{"compound": "Pt5Au", "space_group": "C2/m", "method": "r2SCAN+rVV10", "net moment [μB per atom]": 0.00}
{"compound": "PbGeS2", "space_group": "P1", "method": "r2SCAN+rVV10", "net moment [μB per atom]": 0.00}
{"compound": "PbSnS2", "space_group": "Pmc21", "method": "r2SCAN+rVV10", "net moment [μB per atom]": 0.00}
{"compound": "Th2Ge", "space_group": "I4/mcm", "method": "DFT (r2SCAN)", "net moment [μB per atom]": 0.00}
{"compound": "ScO(OH)", "space_group": "Cmc21", "method": "r2SCAN+rVV10", "net moment [μB per atom]": 0.00}
{"compound": "Sr2CaH6", "space_group": "P-62m", "method": "DFT (r2SCAN)", "net moment [μB per atom]": 0.00}
{"compound": "Ba7V4O17", "space_group": "R-3m", "method": "DFT (r2SCAN)", "net moment [μB per atom]": 0.00}
{"compound": "rock-salt AgBr", "space_group": "Fm-3m", "method": "DFT (r2SCAN)", "net moment [μB per atom]": 0.00}
{"compound": "ZrSn2O6", "space_group": "Pbcn", "method": "DFT (r2SCAN)", "net moment [μB per atom]": 0.00}
{"compound": "LiAsClF5", "space_group": "P1", "method": "r2SCAN+rVV10", "net moment [μB per atom]": 0.00}
{"compound": "Sr3Y5Pt8", "space_group": "Pm-3m", "method": "DFT (r2SCAN)", "net moment [μB per atom]": 0.00}
{"compound": "Ac2O2(SO4)", "space_group": "C2/c", "method": "DFT (r2SCAN)", "net moment [μB per atom]": 0.00}
{"compound": "TaV", "space_group": "R-3m", "method": "r2SCAN+rVV10", "net moment [μB per atom]": 0.00}
{"compound": "CsC6", "space_group": "R-3m", "method": "r2SCAN+rVV10", "net moment [μB per atom]": 0.00}
{"compound": "Sc2MnRh5B2", "space_group": "P4/mbm", "method": "DFT (r2SCAN)", "remark": "the magnetic order is undecided", "net moment [μB per atom]": 0.42}
{"compound": "La2PdO2Se2", "space_group": "Immm", "method": "optB86b-vdW", "net moment [μB per atom]": 0.00}